Computed values

We ran HSE06 hybrid DFT on Li2H2SeS (Pmc21) and found that its calculated lowest direct bandgap is 4.15 eV.
When KCuCl2 (C2/m) is calculated with HSE06 hybrid DFT, the calculated lowest direct bandgap is 4.62 eV.